## lone Au atom adsorbed on Cl-covered Si(100)-2×1 (two Cl per dimer, one on each Si atom)
r2SCAN+rVV10 results
nearest-neighbor Si distance at the saddle point of the minimum-barrier hop: 2.50 Å
height h at the TS of the most favorable hop, above the top atom of the clean surface: -1.57 Å
Bader charge at the transition state for the most favourable hop: -0.27 e
absolute Hirshfeld spin moment of the adatom at the saddle point of the easiest hop: 0.32 μ_B

## gaseous tBu-amd, name: the neutral radical of the N,N'-di-tert-butylacetamidinato ligand
B2GP-PLYP-D3(BJ)//ωB97X-D3(BJ) results
adiabatic electron affinity (EA_a): 2.07 eV

## scission of a ring bond in cyclo[C(C)CCCCHCH]*, yielding CC(C)CHCHCC*, on Ru(10-15)
RPBE//rev-vdW-DF2 results
activation energy from the adsorbed reactant: 0.70 eV

## SiFI3 adsorbed on Si-terminated C54-TiSi2(111)
rev-vdW-DF2 results
d(I_ads–Ti_surf), shortest: 3.14 Å
d_F–Si of the adsorbed species: 1.60 Å
r$_{max}$(Si–I), adsorbate-internal bonds: 2.52 Å

## a-InGaO (In:Ga = 3:1), O atom (bonded to 4 In at 2.11 to 2.34 Å), defect-free, quenched sample 3
HSE06 on r2SCAN geometries results
remark: such values missed their lab check; a learned potential made the glass
C_Q (e²qQ/h) of ¹⁷O: 1.61 MHz

## B2 RuAl, (001) top surface, current along [100], single crystal with fully diffuse surfaces
r2SCAN + a Boltzmann size-effect model results
remark: not checked against measurements; its bulk resistivity comes from a calculation that missed its lab check
295 K resistivity of a square nanowire, 5 nm × 5 nm cross-section: 14.3 μΩ·cm
295 K resistivity of a square nanowire, 10 nm × 10 nm cross-section: 10.4 μΩ·cm
295 K resistivity of a square nanowire, 20 nm × 20 nm cross-section: 8.49 μΩ·cm

## amorphous phase of In-Ga-Zn-O with 2:1:1 cation stoichiometry, Ga atom (bonded to 4 O; to 5 O without the defect; 2.37 Å from the defect) at an O vacancy (charge 0; the missing O was bonded to 3 In and 1 Ga; nearest metals In at 1.5 Å, In at 1.9 Å, Ga at 2.4 Å, In at 2.8 Å and Zn at 3.2 Å)
r²SCAN results
remark: such values missed their lab check; a learned potential made the glass; includes a lasting rearrangement of the glass
gallium-71 quadrupolar coupling C_Q: 18.8 MHz
EFG asymmetry parameter η: 0.20

## a-InGaZnO$_{4}$ (low density, 5.24 g/cc), O atom (bonded to 1 In, 1 Ga and 2 Zn at 1.89 to 2.21 Å), defect-free, quenched sample 7
r2SCAN with semicore states results
remark: such values missed their lab check; a learned potential made the glass
C_Q (e²qQ/h) of ¹⁷O: 1.69 MHz

## α-PtBi$_{2}$, r2SCAN structure, axes a < b < c
r2SCAN + Boltzmann transport with a constant mean free path results
remark: not checked against measurements; without dispersion, so weakly bound layers or chains may lie too far apart
transverse orbital magnetoresistance Δρ/ρ at Bλ = 100 T nm (averaged over three axes): 4.7 %
transverse orbital magnetoresistance Δρ/ρ at Bλ = 1000 T nm (averaged over three axes): 120 %
orbital Δρ/ρ (B ∥ I, three-axis average, Bℓ = 100 T nm): 2.0 %
orbital Δρ/ρ (B ∥ I, three-axis average, Bℓ = 1000 T nm): 26 %

## amorphous phase of In-Ga-Zn-O with 10:1:1 cation stoichiometry, O atom (bonded to 2 In and 1 Ga; 2.97 Å from the defect) at interstitial H (charge -1; as H on metal; nearest metals In at 1.9 Å, In at 2.3 Å, In at 2.9 Å, Ga at 3.1 Å and Ga at 3.4 Å)
HSE06 on r2SCAN geometries results
remark: such values missed their lab check; a learned potential made the glass; usually not the lowest form at this charge
C_Q (e²qQ/h) of ¹⁷O: 6.52 MHz

## the gas-phase dissociation SnMe3(NHtBu)⁻ → SnMe3⁻ + NHtBu
ωB97M-V//ωB97X-D3(BJ) results
remark: not checked against measurements; the ion is at best metastable
reaction energy for dissociation at 0 K: 0.94 eV

## clean Mo(110) surface, reaction SiH3(NiPr2) → SiH2(NiPr2)* + H* (SiH3(NiPr2) = (diisopropylamino)silane) at a full inhibitor layer of butanethiol (bound by BuSH → C4H9S* + ½ H2; 5.9 per nm²), less one molecule per cell,, 1.54 nm² cell, gas at 10 Pa
transition-state theory on rev-vdW-DF2//r2SCAN+rVV10 results
remark: not checked against measurements; from a constrained structure, not a true saddle; other bonds change too; the top may be a constrained point on the way into the layer; with estimated vibrations
log10 k$_{r}$ (reverse reaction, k$_{r}$ in s⁻¹) at 250 °C: -0.1

## adsorbed O atom on CH$_{2}$CHCH$_{2}$-precovered Ir(111), CH$_{2}$CHCH$_{2}$ precoverage 1.9 × 10¹⁴ cm⁻², 1.03 nm² cell
rev-vdW-DF2 results
net charge of the adsorbed species by Bader analysis: -0.80 e
change in surface work function after adsorption: 0.10 eV
ω$_{max}$ of the adsorbate (harmonic): 488 cm^-1

## Zr monovacancy on the mixed Al–Zr termination of L1_2-type Zr$_{3}$Al(111), ideal cut
PBEsol results
remark: the same calculation in r2SCAN missed its lab check on pure metals' adatoms
energy barrier to migration: 0.87 eV
activation energy for diffusion (formation + migration), stoichiometric crystal at 300 °C: 1.78 eV

## Zr(NEtMe)4 adsorbed on Si0.5Ge0.5(100)-(2×1), with one H on each dimer atom, coverage 0.41 per nm², intact
ωB97M-V//r2SCAN+rVV10 results
remark: not checked against measurements; one random arrangement of the alloy
E$_{ad}$ (negative values indicate attraction to the surface): -0.92 eV

## OH-terminated α-cristobalite SiO$_{2}$(101) bearing 4.9 single Si–OH groups per square nanometer, C atom (in C6H15HfO3; bonded to 3 H and C; one of 3 alike) of the adsorbed product of the step O-H* + Hf(OEt)4 → O-Hf(OEt)3* + EtOH, coverage 0.61 per nm²
HSE06 ΔSCF on r2SCAN+rVV10 geometries results
remark: its lab check passed, but had no case like this; the product may have lower forms
binding energy E$_{b}$ of the carbon 1s level with respect to the vacuum level of the surface without adsorbates (calibrated to one measured line): 290.01 eV

## β-Si3N4(0001) with 6.0 NH2 and 6.0 NH per nm², etch step (*N)2(*NH)Si(NH2) + HF(g) → (*N)2(*NH)SiF + NH3(g) (HF replacing NH2, with a neighbouring group of the surface as the proton's relay), 1.50 nm² cell
RPBE//r2SCAN+rVV10 results
remark: r2SCAN+rVV10 missed its lab check on barriers; a higher saddle may lie on the way; the saddle covers only a later part of the step
E(TS) − E(adsorbed state): 1.77 eV
transition-state energy relative to the separated reactants: 1.27 eV

## 4H-SiC (No. 186), zinc-on-carbon substitution, 4H polytype, hexagonal (h) C site, neutral, 2 unpaired electrons, averaged over directions
PBEsol (partly with r2SCAN force constants) + T-matrix and Boltzmann transport results
remark: the same calculation in r2SCAN missed its lab check; leaves out scattering by the defect's spin or reorientation; may not be converged in the phonon mesh; rough, as it's largely extrapolated to long waves; from a small supercell, whose images affect the defect strongly; sensitive to a small gap between the defect's levels
lattice part of the thermal conductivity at 300 K with 1 × 10²¹ defects per cm³: 39.6 W m⁻¹ K⁻¹

## decomposition of surface-bound AlI$_{3}$ to surface-bound AlI$_{2}$ and iodine adatom on Cu(111)
r2SCAN+rVV10//rev-vdW-DF2 results
remark: the same calculation in rev-vdW-DF2 missed its lab check; it probably has a faster way to split
activation energy from the adsorbed reactant: 0.09 eV
E$_{TS}$ relative to the gas-phase reactant: -2.80 eV

## H-covered Si(001)-2×1, strained by +3.0% in its plane, neutral Sn atom on Si's site, 2.51 nm² cell
rev-vdW-DF2//r2SCAN+rVV10 results
remark: r2SCAN+rVV10 missed its lab check
segregation energy from the ninth to the top atomic layer, negative if favourable: -0.05 eV
segregation energy from the ninth to the second atomic layer, negative if favourable: -0.20 eV
ΔE$_{seg}$ (L9 → L3, trough site between dimer rows), <0 favourable: -0.32 eV
energy change on moving the atom from the ninth to the third layer, beneath a dimer row: 0.13 eV
layer-9-to-layer-4 segregation energy, inter-row position, negative values favour segregation: -0.20 eV
segregation energy from the ninth to the fourth atomic layer (under a dimer row), negative if favourable: 0.16 eV

## Rh(111) under a methylated silica monolayer that faces it with 4 methyl groups per Si8O12 cell, a model of a low-k dielectric
RPA results
remark: not checked against measurements; an idealized interface; sensitive to the k-points
thermodynamic work of adhesion: 0.145 J/m2

## gas-phase negative ion formation via e⁻ + VOCl$_{2}$ → VOCl + Cl⁻
ωB97M-V//ωB97X-D3(BJ) results
remark: not checked against measurements; unsure, as CCSD(T) disagrees
0 K thermochemical threshold energy: 0.31 eV

## rutile SnO$_{2}$ (No. 136), tin vacancy, charge -1, spin 1/2, about C1 symmetry, nucleus: Sn with 6 O at 1.92 to 2.25 Å, 3.0 Å from the atom with the most spin
HSE06 results
remark: the state is in doubt; the isotropic part lacks core polarization
A(¹¹⁹Sn) principal value (smallest in magnitude): 55.8 MHz
intermediate-magnitude principal component of the tin-119 hyperfine interaction: 56.7 MHz
tin-119 hyperfine tensor eigenvalue with the largest absolute value: 62.8 MHz

## aqueous [RuF2(OH)2(H2O)2], octahedral, triplet
B3LYP-D4/C-PCM with 12 explicit outer waters results
av. Ru–F bond distance: 1.917 Å
average ruthenium–hydroxide bond distance: 1.941 Å
average Ru–OH₂ bond length: 2.092 Å
number of hydrogen bonds accepted from the solute by outer-shell water molecules: 5
number of H-bonds accepted from outer-shell waters: 4

## polar Pca2₁ phase of ZrO$_{2}$ with 3.12 cat.% Nb and N on 1.56% of anion sites, stress-free, one quasi-random Zr31NbO63N cell, single domain, axis 1 the long one and 3 along the polarization as counted from fluorite
LDA results
remark: not checked against measurements
elastic stiffness constant C$_{44}$: 87 GPa
elastic stiffness constant C$_{55}$: 93 GPa
elastic stiffness constant C$_{66}$: 130 GPa

## a free-standing (100) film of 10 cation layers cut from rutile (P42/mnm) TiO2, bare
r2SCAN on r2SCAN+rVV10 geometries results
remark: not checked against measurements; these methods wrongly put other TiO2 phases below rutile
E − E$_{bulk}$(rutile, P42/mnm): 156.1 meV per cation

## FSG (SiOF) with 7 at.% F (modeled as Si$_{36}$F$_{8}$O$_{68}$), one H2O molecule
transition-state theory on rev-vdW-DF2 on r2SCAN+rVV10 geometries results
remark: not checked against measurements; the glass is a bond-switching model; may hold only below about 10^4 Pa; uncertain by an order of magnitude or more; a real film may be far more permeable; in some cells one of the path's saddles is unconfirmed, so the barrier may be too low
log10 P (P in mol m⁻¹ s⁻¹ Pa⁻¹, dilute gas, 25 °C, median of 5 cells): -17.1

## amorphous MoO3 with 4.1 OH per nm² (a model of molybdenum's native oxide), tricarbonyl(trimethylenemethane)ruthenium adsorbed on a full inhibitor layer of (dimethylamino)trimethylsilane (bound by SiMe3(NMe2) + H* → SiC3H9* + C2H7N; 2.7 per nm²), less one molecule per cell,, 1.46 nm² cell
HSE06-D3(BJ)//r2SCAN+rVV10 results
remark: not checked against measurements; a structure isn't fully relaxed; one patch of a glass that a learned potential made
molecular E$_{ads}$, negative for exothermic adsorption: -0.79 eV

## gas-phase reaction GeH3Ph → GeH2 + C6H6
transition-state theory on ωB97M(2)//PBE0-D3(BJ) results
remark: not checked against measurements
log10 of the high-pressure-limit rate constant in s⁻¹ at 200 °C: -14.1
log10 of the high-pressure-limit rate constant in s⁻¹ at 300 °C: -9.3
log10 of the high-pressure-limit rate constant in s⁻¹ at 400 °C: -5.9

## B-doped 3C-SiC (F-43m, 7.6×10²⁰ cm⁻³, 1.56% of C sites substituted), periodic array of neutral dopants, at the undoped r2SCAN lattice, no spin-orbit coupling
TASK on r2SCAN geometries results
remark: not checked against measurements; its carriers are neither clearly free nor bound; the valence band edge is ill-defined
calculated mean energy of the minority-spin in-gap impurity band above the valence band maximum: 0.23 eV
calculated low-energy edge of the spin-minority impurity band (IB) in the forbidden gap, measured from the VB top: 0.03 eV
calculated height of the minority-spin in-gap dopant band top above the VB edge: 0.36 eV
degree of filling of the minority-spin dopant band in the forbidden gap: 52 %
B character of the minority-spin in-gap impurity band: 17 %
weight of the minority-spin in-gap impurity band on the neighbors of B: 17 %

## Si3Ge (P-4m2) with Sb on 4.17% of the Si sites (1.5×10²¹ cm⁻³), ordered alloy, periodic array of neutral dopants, site beside 2 Si and 2 Ge, at the undoped r2SCAN lattice, site symmetry mm2
r²SCAN results
remark: not checked against measurements; another form is close in energy, and other methods may prefer it
average distance from Sb to its nearest neighbors: 2.588 Å
smallest interatomic separation between Sb and its nearest neighbors (NN): 2.566 Å
maximum nearest-neighbor (NN) distance d$_{max}$ of Sb: 2.610 Å
distance of Sb from the ideal lattice position: 0.01 Å
average nearest-neighbor distance of the replaced atom in the undoped crystal: 2.379 Å

## Hf(NH$_{2}$)(HI)I$_{3}$ adsorbate on the Hf/N-terminated HfN(100) facet
r2SCAN+rVV10//rev-vdW-DF2 results
remark: the same calculation in rev-vdW-DF2 missed its lab check; the program warned about an electronic state
energy of formation from Hf(s), HI(g), NH$_{3}$(g) and H$_{2}$(g): -10.48 eV